Computed values

HISS predicts that V_Ga near the Al<sub>2</sub>SiO<sub>5</sub>/(0001)-oriented GaN interface (4.1 Å deep in GaN from interface 2, the N-polar (000-1) face of GaN in contact with Al<sub>2</sub>SiO<sub>5</sub>, 4-fold N coordinated) (remark: one site in one model; a metastable level in HSE06; the defect moves or rebonds away from this site; not converged with the cell's size; the same calculation in HSE06 missed its lab check) has a transition level above valence band of GaN (+3/+1) of 1.24 eV and a transition level above valence band of GaN (+2/+1) of 1.25 eV. TASK gives a dangling bond on a Ga atom bonded to three N, with O added, near the interface of Si<sub>3</sub>N<sub>4</sub> on the polar orientations of GaN (Si<sub>3</sub>N<sub>4</sub>/GaN interface 1, gallium-polar (0001) orientation of the GaN, 0.6 Å into the GaN) (remark: one site in one model; a metastable level in HSE06; the glass itself may hold the carrier; a lower structure may be missing; the passivant also bonds to other atoms; the defect moves or rebonds away from this site; the same calculation in HSE06 missed its lab check) a transition level above valence band of GaN (+1/0) of 0.51 eV and a transition level above valence band of GaN (0/-1) of 0.11 eV. DFT-HSE06 gives substitutional N on the O site near the interface of Al<sub>2</sub>O<sub>3</sub> on GaN(0001) (1.8 Å into amorphous Al<sub>2</sub>O<sub>3</sub> from interface 2 (N face, (000-1), of GaN), site bonded to 3 Al) (remark: one site in one model; a metastable level; includes a wider rearrangement of the stack; this method missed its lab check) a transition level above valence band of GaN (+2/+1) of 0.58 eV, a transition level below conduction band of GaN (+2/+1) of 2.63 eV, a transition level above valence band of amorphous Al2O3 (+2/+1) of 1.84 eV and a transition level below conduction band of amorphous Al2O3 (+2/+1) of 3.60 eV. DFT-r2SCAN gives a (V_O + 2H) defect near the interface of SiO<sub>2</sub> on the polar surfaces of GaN (0.7 Å into amorphous SiO<sub>2</sub> from interface 1 (Ga face, (0001), of GaN)) (remark: one site in one model; one charge is only metastable; the passivant doesn't stay bonded at the defect; the same calculation in HSE06 missed its lab check) a transition level above valence band of GaN (+4/+2) of -0.04 eV and a transition level above valence band of GaN (+3/+2) of -1.34 eV. DFT-r2SCAN predicts that a Ga vacancy near the interface of HfO2 on GaN(0001) (3.5 Å into the GaN from interface 1, the Ga face, (0001), of GaN against HfO2, at a site bonded to 4 N) (remark: one site in one model; a metastable level in HSE06; a lower electronic state wasn't relaxed; includes a wider rearrangement of the stack; a broken-symmetry spin state; the same calculation in HSE06 missed its lab check) has a transition level above valence band of GaN (+1/0) of 0.94 eV.